DFT results

optB88-vdW//r²SCAN+rVV10 gives the reaction [C4H8O]H* + Hf(NMe2)4 → [C4H8O]Hf(NMe2)3* + HNMe2 (Hf(NMe2)4 = tetrakis(dimethylamido)hafnium) at a full inhibitor layer of butanal (bound by butanal + H* → C4H9O*; 3.0 per nm²), less one molecule per cell, on hydroxylated m-ZrO2(-111) slab carrying 4.5 bridging OH per nm² (A = 1.33 nm² per cell) (remark: not checked against measurements; an unconfirmed saddle) a transition-state level, with the zero of energy at the separated reactants of -1.00 eV and a surface reaction barrier starting from the adsorbed state of 1.00 eV. HSE06 on r²SCAN geometries gives an In atom (bonded to 6 O; 3.49 Å from the defect) at interstitial H (charge -1; as a hydroxyl; nearest metals Zn at 2.5 Å, Zn at 2.5 Å, Zn at 2.6 Å, Zn at 2.6 Å and In at 2.7 Å) in amorphous In-Zn oxide (In:Zn = 1:2) (remark: such values missed their lab check, which had only other elements; a learned potential made the glass; it may ionize in a larger cell; metals trap two of the electrons, and in HSE06 such forms are almost never as stable as charge +1) a ¹¹⁵In nuclear quadrupole coupling constant (C_Q) of 300 MHz. DFT (r2SCAN) predicts that zinc at the aluminum position (Zn_Al) in CuAl2 in I4/mcm, tetragonal (rich conditions defined by equilibrium with the elemental solids or by vacancy formation energies falling to zero, other intermetallic or compound phases disregarded) (remark: not checked against measurements) has a defect formation energy of dissolved Zn, Cu-rich chemical potentials, bulk Zn reference of 0.12 eV and a defect formation energy of dissolved Zn, Al-rich chemical potentials, bulk Zn reference of 0.37 eV. DFT (r2SCAN) predicts that ScAgGe in P-62m, hexagonal (at the r2SCAN equilibrium geometry) has a ρ₀λ product along a (constant mean free path approximation) of 161 ×10⁻¹⁶ Ω m², a ρλ along the c axis at constant λ of 48.2 ×10⁻¹⁶ Ω m² and a ρ×λ figure of merit (constant mean free path, from the isotropic average of the conductivity tensor) of 90.5 ×10⁻¹⁶ Ω m². HSE06 on r²SCAN geometries predicts that an O atom (neighbours Zn at 1.88 Å (which has 3 O), Zn at 1.90 Å (4 O), In at 2.07 Å (5 O); H at 2.27 Å; 2.27 Å from the defect) at an O vacancy holding two H (charge +1; as two H on metals; the missing O was bonded to 1 In and 3 Zn; nearest metals Zn at 1.8 Å, Zn at 2.1 Å, In at 2.1 Å, Zn at 2.6 Å and Zn at 3.5 Å) in amorphous In-Ga-Zn-O (In:Ga:Zn = 1:1:2) (remark: a learned potential made the glass; this form is never the stable one in HSE06) has a ¹⁷O a_iso of -14.3 MHz, a principal value of A(¹⁷O) with the smallest magnitude of 1.6 MHz, a principal ¹⁷O HFCC (middle in magnitude) of 1.8 MHz and a ¹⁷O HFC tensor principal value of greatest magnitude of -46.3 MHz. optB88-vdW//r²SCAN+rVV10 predicts that the reaction O-[C3H9Si]* + MoO2Cl2 → O-MoO2Cl* + [C3H9Si]Cl at a full inhibitor layer of chlorotrimethylsilane (bound by SiMe3Cl + H* → SiC3H9* + HCl; 2.7 per nm²), less one molecule per cell, on amorphous Al2O3 with 7.2 OH per nm² (1.11 nm² cell) (remark: not checked against measurements; one patch of a glass that a learned potential made; the slab has a lower form) has a transition-state level, with the zero of energy at the separated reactants of 0.11 eV, a surface reaction barrier starting from the adsorbed state of 1.28 eV, a reaction energy from the separated reactants to the adsorbed products of -0.73 eV and a reaction energy from the separated reactants to the separated products of -0.06 eV. PBE0-D3(BJ)//ωB97X-D3(BJ) predicts that the gas-phase ion-pair formation e⁻ + ZrMeCl3 → ZrCl3⁺ + CH3⁻ + e⁻ (remark: not checked against measurements) has a 0 K thermochemical threshold energy of 10.84 eV. scalar-relativistic r²SCAN gives an isolated B⁰–Se⁰ atom pair (for the lowest-energy unrestricted determinant found) a difference between the numbers of majority- and minority-spin electrons at 0.8 Å of 1, a difference between the numbers of majority- and minority-spin electrons at 0.9 Å of 1, a difference between the numbers of majority- and minority-spin electrons at 1 Å of 1, a difference between the numbers of majority- and minority-spin electrons at 1.1 Å of 1, a difference between the numbers of majority- and minority-spin electrons at 1.2 Å of 1 and a difference between the numbers of majority- and minority-spin electrons at 1.3 Å of 1.